DFT results

Within r2SCAN meta-GGA, intermetallic SrNi4Sn2 (101) (I4/mcm) (film thickness 10.9 Å) is found to have a mean distance to the nearest neighbour of 2.533 Å, a distance between the film's outermost nuclei of 9.951 Å and a shortest distance between two atoms of 2.299 Å.
The (010) surface of AuAsTe (P-1) (10.7 Å film) was studied in GGA-PBEsol, where its mean distance to the nearest neighbour equals 2.569 Å, its distance between the film's outermost nuclei equals 9.360 Å and its shortest distance between two atoms equals 2.516 Å.
Within r2SCAN meta-GGA, intermetallic Ba2Bi (100) (I4/mmm) (film thickness 10.4 Å) is found to have a mean distance to the nearest neighbour of 3.558 Å, a distance between the film's outermost nuclei of 9.755 Å and a shortest distance between two atoms of 3.418 Å.
intermetallic NbAu (100) (Cmme) (film thickness 3.6 Å) was studied in r2SCAN meta-GGA, where its mean distance to the nearest neighbour equals 2.747 Å, its distance between the film's outermost nuclei equals 1.917 Å and its shortest distance between two atoms equals 2.698 Å.
Within GGA-PBEsol, a (11-20) slab of lead tin sulfide Pb4SnS5 (R-3m) (film thickness 8.3 Å) is found to have a mean distance to the nearest neighbour of 2.697 Å, a distance between the film's outermost nuclei of 6.424 Å and a shortest distance between two atoms of 2.596 Å.
intermetallic Au2In (100) (Cmc21) (film thickness 6.6 Å) was studied in GGA-PBEsol (remark: doubtful: the cells may differ in a second way, such as a distortion that only some of them made, so their differences needn't come from the stated change), where its mean distance to the nearest neighbour equals 2.805 Å, its distance between the film's outermost nuclei equals 4.890 Å and its shortest distance between two atoms equals 2.763 Å.
intermetallic CsMgBi (100) (P4/nmm) (film thickness 7.5 Å) was studied in GGA-PBEsol, where its mean distance to the nearest neighbour equals 3.202 Å, its distance between the film's outermost nuclei equals 5.576 Å and its shortest distance between two atoms equals 2.838 Å.
Within r2SCAN meta-GGA, CaAg2TeSe4 (110) (Imma) (film thickness 11.3 Å) is found to have a mean distance to the nearest neighbour of 2.710 Å, a distance between the film's outermost nuclei of 9.244 Å and a shortest distance between two atoms of 2.548 Å.